crystal  symmetry  functional  average volume per atom [Å³/atom]
rhombohedral LaAg<sub>2</sub>Zn  R-3m  DFT (r2SCAN)  23
tetragonal ordered Cd<sub>0.25</sub>Zn<sub>0.75</sub>O  I-42m  hybrid DFT (HSE06)  13
tetragonal ordered HgS<sub>0.4</sub>Te<sub>0.6</sub>  I-4m2  Stillinger-Weber (force field)  30
monoclinic MnZn<sub>11</sub>Ga  Cm  DFT (r2SCAN)  15